Computed values

[DD-PBE0 on HSE06 geometries] monoclinic gallium oxide, Pt dopant on a Ga site (PtGa), charge 0, spin 1/2, on the Ga site with 6 O at a mean 2.00 Å, about C1 symmetry, nucleus: O with 2 Ga at 1.81 to 1.89 Å and 1 Pt at 2.23 Å, 2.23 Å from the atom with the most spin: ¹⁷O Fermi contact term = -114 MHz, anisotropic ¹⁷O hyperfine coupling constant b (A∥ = a + 2b) = -26.4 MHz, electric quadrupole interaction constant eQV_zz/h of O-17 = 4.86 MHz, spin density integrated over the atom's Voronoi cell = 0.161 electrons
[r²SCAN ΔSCF on r²SCAN+rVV10 geometries] amorphous InGaZnO4 with 6.9 OH groups/nm², C atom (in C8H19N2Ta; bonded to 2 H, N and C; one of 2 alike) of the adsorbed product of the step O-H* + O-Ta(NtBu)(NEt2)2* → (O)2Ta(NtBu)(NEt2)* + HNEt2 (earlier: Ta(NtBu)(NEt2)3 binds at O-H and loses NEt2 as HNEt2), adsorbed at a surface density of 0.86 × 10¹⁴ per cm² (remark: not checked against measurements; one small patch, and a learned potential made the glass; the surface is metastable, as it has a lower form; the product may have lower forms): core-level C 1s binding-energy shift (relative to C bonded to 2 H, N and C in gaseous Ta(NtBu)(NEt2)3, a mean over 6 such atoms) = -0.98 eV, initial-state part of the C 1s shift (relative to C bonded to 2 H, N and C in gaseous Ta(NtBu)(NEt2)3, a mean over 6 such atoms) = -0.36 eV, final-state (screening) part of the C 1s shift (relative to C bonded to 2 H, N and C in gaseous Ta(NtBu)(NEt2)3, a mean over 6 such atoms) = -0.62 eV
[harmonic transition-state theory on RPBE//rev-vdW-DF2] the reaction Ir(EtCp)(cod)* → Ir(cod)* + (EtCp)* on Ir(211) precovered with 1.1 (EtCp) per nm², 1.82 nm² cell, cod: 1,5-cyclooctadiene (remark: the barrier may be far too high, as the path may not begin at the reactant's lowest pose; the layer rearranges into a higher form than its reference, and a lower one may exist; the search may have missed a lower arrangement of the layer; the path may rise further; any barrier to entering the layer is left out; only an estimate, as no saddle converged; may be too fast, as any rise to the separated fragments isn't counted): log10 γ (reaction probability per gas-phase collision with the surface, no blocking by the layer, 300 °C) = -19.6
[LC-ωPBE-D3(BJ)/SMD//B3LYP-D4] Si–O bond cleavage in Si(OH)F2-OSiH3 (a cluster model of SiO2) by H3PO4 in aqueous solution, 2 additional explicit H₂O, etchant at 1 mol L⁻¹, associative reaction path (remark: this method missed its lab check): activation free energy at 25 °C (largest rise from the reactants or any earlier minimum) = 44.2 kJ mol⁻¹, log₁₀(k_TST/s⁻¹) per bond (25 °C, [etchant] = 1 M) = 5.0
[optB86b-vdW] HfSSe (Se-Hf-S upward) on ZrS2, AbC AcB stacked heterobilayer, anion positions in capital letters, lowest plane first, strained to remove the lattice mismatch (remark: not checked against measurements): potential step (top vacuum minus bottom vacuum) = 97.5 mV, ω_shear (rigid layers) = 15.4 1/cm, rigid-layer breathing mode frequency = 34.9 1/cm
[r²SCAN+rVV10] clean GaAs (110) facet, reaction Ga(CH3)3(g) → Ga(CH3)2* + CH3* (dissociative adsorption; Ga(CH3)2 goes to the N atom and CH3 to the Ga atom) at two bonded surface atoms (bare Ga and bare N), 1.35 nm² supercell (remark: not checked against measurements; the adsorbed state is at another site): precursor-state adsorption energy before reaction (negative = bound) = -0.97 eV
[HSE06] 2H-molybdenum diselenide, Ag dopant on a Mo site (AgMo) (remark: less sure for a partly filled d or f shell; a charge may not be stable): charge-state transition level (2-/-) referenced to the VBM = 1.15 eV, charge-state transition level (2-/-) under the CBM = 0.26 eV
[HSE06] zincblende boron nitride, H interstitial complexed with a Si dopant on a B site (H_i–Si_B), charge state +1, total spin 1/2, approximate point group C3v (remark: this charge is never the stable one): combined contribution of all boron atoms to the net spin magnetisation = 0.10 electrons, combined contribution of all hydrogen atoms to the net spin magnetisation = 0.47 electrons, combined contribution of all nitrogen atoms to the net spin magnetisation = 0.40 electrons, combined contribution of all silicon atoms to the net spin magnetisation = 0.03 electrons
[r2SCAN] β-Si3N4 in P63/m, Hf on Si's site next to Mg on Si's site, net spin 1 μB at charge -1 and 0 μB at charge -2 (remark: such energies were too low in their lab check): vertical transition energy for radiative electron capture, initial charge state -1 = 3.22 eV, vertical photoionisation energy for hole release from charge state -1 = 1.77 eV
[r²SCAN+rVV10//rev-vdW-DF2] HI adsorbed on the (0001) face of ruthenium already covered with 1.9 cyclopentadienyl ligands per square nanometer, supercell area of 1.59 nm² (remark: the same calculation in rev-vdW-DF2 missed its lab check on clean surfaces): E_ads (negative if bound) = -0.84 eV
[HISS] V_O containing one H in amorphous In_3Hf_1Zn_2O_x (remark: a learned potential made the glass; not checked against measurements): standard deviation of the per-H reaction energy for H uptake by the vacancy from H2 gas across sites, charge state 0 when empty, +1 when filled, E_F at the conduction band minimum = 0.61 eV, standard deviation of the per-H reaction energy for H uptake by the vacancy from H2 gas across sites, charge state +2 when empty, +1 when filled, E_F at the conduction band minimum = 0.36 eV
[HSE06 on r²SCAN geometries] gallium zinc oxide (amorphous, 1 Ga per 5 Zn), Ga atom (bonded to 4 O; 3.43 Å from the defect) (the lower in coupling of 2 such) at interstitial H (charge -1; as a hydroxyl; nearest metals Ga at 2.3 Å, Zn at 2.6 Å, Zn at 2.7 Å, Ga at 2.7 Å and Ga at 3.4 Å) (remark: such values missed their lab check; a learned potential made the glass; metals trap two of the electrons, and in HSE06 such forms are almost never as stable as charge +1; the sign means little, as η is near 1): ⁷¹Ga QCC (C_Q) = 11.8 MHz
[HISS] C in Fd-3m, Cl on C's site, net spin 1 μB at charge +2 and 2 μB at charge +1 (remark: the spin is unsure; such values missed their lab check): reorganisation energy λ for q = +2, starting at the q = +1 equilibrium geometry = 0.64 eV, S_HR in charge state +2, from the geometry of charge state +1 = 7.7, effective phonon energy at charge +2, +2/+1 configuration coordinate = 83 meV, reorganisation energy λ for q = +1, starting at the q = +2 equilibrium geometry = 0.91 eV, S_HR in charge state +1, from the geometry of charge state +2 = 12, effective phonon energy at charge +1, +2/+1 configuration coordinate = 78 meV
[r²SCAN-D4/SMD//B3LYP-D4 with 12 explicit outer waters] electrode reaction [As(C2O4)(OH)4]⁻ + 2 H⁺ + 2 e⁻ = [As(C2O4)(OH)2]⁻ + 2 H2O in water, ligand, in any protonation state: oxalate (remark: the method's mean absolute error on like measurements is 0.30 V): standard reduction potential vs. SHE = 0.41 V
[r2SCAN] In-Ga-Zn oxide (amorphous, 1:3:6 metal atomic ratio), Zn atom (bonded to 4 O; 3.05 Å from the defect) at interstitial H (charge -1; as H on metal; nearest metals Zn at 1.7 Å, Zn at 1.7 Å, Zn at 3.1 Å, Zn at 3.1 Å and Zn at 3.3 Å) (remark: not checked against measurements; a learned potential made the glass; usually not the lowest form at this charge; without the cell's charged background, about 0.2 eV higher per unit of positive charge; with the core hole its sign may differ): initial-state Zn 1s binding energy relative to the average for zinc in the defect-free film = -0.26 eV, initial-state zinc 1s core-electron binding energy minus that of the same atom without the defect = 0.17 eV
[PBE0-D3(BJ)/SMD//B3LYP-D4 with 12 explicit outer waters] the aqueous equilibrium [CrO2(OH)2] + C4H6O6 ⇌ [CrO2(C4H5O6)(OH)] + H2O, ligand, in any protonation state: L-tartrate (remark: not checked against measurements, and ωB97M-V/SMD's mean absolute error on binding constants is 2.5 log units; a species often fell apart among outer waters): log K at 25 °C = 1.3
[r²SCAN ΔSCF] amorphous In-Ga oxide (In:Ga = 2:1), In atom (with a share of the trapped electrons; neighbours O at 2.11, 2.12 and 2.15 Å; nearest metal In at 2.75 Å; 1.8 Å from the defect) at an O vacancy (charge 0; the missing O was bonded to 4 In; nearest metals In at 1.8 Å, In at 2.1 Å, In at 2.3 Å, In at 2.7 Å and Ga at 3.7 Å) (remark: not checked against measurements; a learned potential made the glass): ΔE_B(In 3d) with respect to the pristine-film In average = 0.00 eV
[PBEsol ΔSCF on HSE06 geometries] SiO2 on Si3N4, Si atom (bonded to 2 O at 1.60 to 1.62 Å and 2 N at 1.67 to 1.80 Å; bonded to the added O; 0.8 Å into the amorphous Si3N4 from the interface) at a Si dangling bond (backed by two N and one O) with added O (charge -1; 0.1 Å into the amorphous Si3N4 from the interface) in a stack (remark: atoms' shifts narrowly missed their lab check; one small model of the interface; a lower structure may be missing; the frozen core made Si's shifts 12% too large in test molecules): ΔBE(Si 2p) vs. the interior mean of defect-free amorphous Si3N4 = 0.18 eV, initial-state part of ΔE_B(Si 2p) w.r.t. the mean E_B of interior sites in amorphous Si3N4 with the defect absent = -0.22 eV, core-hole screening part of the silicon 2p XPS peak shift from the mean position inside the defect-free amorphous Si3N4 layer = 0.40 eV
[r²SCAN+rVV10] clean Mo(110), N atom (in C4H12N2Ti; bonded to 2 C and Ti) of the adsorbed product of the step Ti(NMe2)3* → Ti(NMe2)2* + NMe2* (earlier: Ti(NMe2)4 dissociates at its bond to NMe2), adsorbed at a surface density of 0.89 × 10¹⁴ per cm² (remark: the product may have lower forms): shortest N-C bond distance = 1.44 angstrom, longest N–C bond length = 1.45 angstrom, N-Ti bond distance = 1.92 angstrom, vertical distance above the highest heavy atom of the adsorbate-free surface = 3.6 angstrom
[r2SCAN] V_O defect in the interface region of a-HfO2 on a-SiO2, 1.5 Å into the a-SiO2 from interface 1 (remark: one site in one model; a metastable level in HSE06; the same calculation in HSE06 missed its lab check): defect level (+2/+1) above E_V of a-HfO2 = 3.06 eV, defect level (+1/0) above E_V of a-HfO2 = 2.23 eV
[rev-vdW-DF2] the reaction Rh(CH3C(O)CHC(CH2)O)(CO)2* → Rh(CO)2* + CH3C(O)CHC(CH2)O* on Rh(100): stretched Rh-O bond length in the TS geometry (bond breaking) = 2.69 angstrom, magnitude of the imaginary frequency at the transition state in the rigid-slab approximation = 25 1/cm, net Bader charge on the adsorbate in the activated complex = -1.03 e, change in forward activation energy on including zero-point energy = -0.03 eV
[LAK on r²SCAN geometries] gallium zinc oxide (amorphous, 2 Ga per 1 Zn), Ga atom (with a share of the trapped electrons; neighbours O at 1.85, 1.85 and 2.19 Å; nearest metal Zn at 2.39 Å; 2.82 Å from the defect) at interstitial H (charge -1; as a hydroxyl; nearest metals Ga at 2.5 Å, Zn at 2.5 Å, Ga at 2.5 Å, Ga at 2.7 Å and Ga at 2.8 Å) (remark: such values missed their lab check; a learned potential made the glass; metals trap two of the electrons): ⁷¹Ga QCC (C_Q) = 44.3 MHz, electric field gradient asymmetry parameter = 0.58
[LDA] polar orthorhombic (Pca21) Hf0.25Zr0.75O2 with Sc on 6.25% of the cation sites and compensating vacancies on 1.56% of the O sites, stress-free, one quasi-random Zr23Hf7Sc2O63 cell, uniform polarization reversal with oxygen crossing the cation planes, through Pbcm (remark: not checked against measurements): energy barrier to polarisation reversal, ΔE_b = 139.9 meV per formula unit, relative energy of the reversed state (initial state = 0, dopants not redistributed) = 1.5 meV per formula unit, spontaneous polarisation along c, taken as half the switched charge = 66.3 μC/cm²
[optB88-vdW on rev-vdW-DF2 geometries] unmodified TiN (100) surface, ordered monolayer of the carboxylic acid C12H22O2 (R-COOH → RCOO* + ½ H2, R = undec-10-enyl), grafting density 4.48 molecules/nm², 2 per simulation cell (remark: this kind of calculation missed its lab check; such changes were mostly too negative; noisy by about 0.05 eV): work function shift ΔΦ on coating = 0.48 eV
[PBEsol] Cu in Fm-3m, ordered alloy with Se on 1 of 16 Cu sites, neutral Cu15Se cell of symmetry Im-3m, in tension along [110], other stresses relaxed: true axial stress σ_t under 1% tensile strain = 1.24 GPa, true axial stress σ_t under 2.5% tensile strain = 2.61 GPa, true axial stress σ_t under 5% tensile strain = 4.04 GPa, true axial stress σ_t under 6.2% tensile strain = 4.41 GPa, true axial stress σ_t under 7.5% tensile strain = 4.54 GPa, true axial stress σ_t under 8.8% tensile strain = 4.51 GPa
[r²SCAN + one-dimensional multiphonon theory with HSE06 coupling] α-beryllium oxide, F dopant on an O site (FO), net spin moment: 1 μB for charge 0, 0 μB for charge -1 (remark: one charge is never the lowest (negative U); near or past the s-wave limit, so it only shows fast capture; such values missed their lab check badly, and real capture can be far faster): direct NMP electron capture cross section, 300 K, charge state 0 = 1.4e-13 cm²
[r²SCAN + Boltzmann transport with a constant mean free path] CaCuSn in Imm2, r2SCAN structure, axes a < c < b (remark: not checked against measurements): orbital MR (B ⊥ I, Bλ = 100 T nm, three-axis average) = 2.9 %, orbital MR (B ⊥ I, Bλ = 1000 T nm, three-axis average) = 89 %, longitudinal orbital magnetoresistance Δρ/ρ at Bℓ = 100 T nm, averaged over three axes = 1.3 %, longitudinal orbital magnetoresistance Δρ/ρ at Bℓ = 1000 T nm, averaged over three axes = 26 %
[r2SCAN] regular O atom near the interface of SiO2 on Si0.75Ge0.25(001) strained to Si, 0.5 Å into the amorphous SiO2 from interface 2, total charge +1, reaction: H in a bond of the channel → H on the interface's O (remark: one path at one site in one model; an end point may not be fully relaxed; the reactants have a lower arrangement; only H's modes are counted; not checked against measurements): vibrational zero-point term in the forward activation barrier for ¹H = -0.106 eV, zero-point energy correction to the forward activation energy, with deuterium = -0.075 eV, ZPVE correction to the reverse reaction barrier with H = -0.199 eV, zero-point correction to the reverse barrier with deuterium = -0.141 eV, reaction ZPE change, products minus reactants, with ¹H = 0.093 eV, zero-point energy correction to the reaction energy, with deuterium = 0.066 eV
[r2SCAN] S at the Mo(110)/TaN(0001) coincidence interface with Ta-terminated WC-type TaN, Mo replaced by a solute atom 1.2 Å from the interface, coverage one solute per 1.05 nm², 15 and 14 surface cells matched, relative rotation 0.4°, TaN strained 1.4% and -0.7% (remark: not checked against measurements; an idealized interface, with no sites tried inside the TaN): solute binding energy relative to a substitutional site in bulk Mo, negative if bound = -0.72 eV
[DD-PBE0 on HSE06 geometries] monoclinic hafnium oxide, Mg dopant on a Hf site complexed with a C dopant on an O site (MgHf–CO), defect charge 0, spin quantum number 1, O lattice site coordinated to 3 Hf, ⟨d⟩ = 2.08 Å, point symmetry approx. C1 (remark: such values missed their lab check; the ground state is unsure; not corrected for spin contamination): axial ZFS D_SS from the spin-spin interaction alone = 17039 MHz, magnitude of the transverse zero-field splitting from dipolar spin-spin coupling alone = 155 MHz
[r2SCAN] Ni_Cu at the (211) twin boundary in θ-CuAl2, Cu substitutional site, 2.8 Å off the boundary plane, 1 solute/0.74 nm² (remark: not checked against measurements): bulk-to-segregation-site energy difference for the solute, substitutional in bulk CuAl2 as reference (negative = exothermic segregation) = -0.13 eV
[harmonic transition-state theory on rev-vdW-DF2] Co(CH2CHCH2)(CO)3* + H* → Co(CO)3* + CH3CHCH2* on Co(0001) (remark: this method missed its lab check on barriers; a ligand is bound by another atom than usual): base-10 logarithm of the per-site forward rate constant in s⁻¹ at 200 °C and unit coverages = 1.8, base-10 logarithm of the per-site forward rate constant in s⁻¹ at 300 °C and unit coverages = 3.8, base-10 logarithm of the per-site forward rate constant in s⁻¹ at 400 °C and unit coverages = 5.3, 300 °C reverse rate constant per site at unit coverages, log10(k/s⁻¹) = 1.9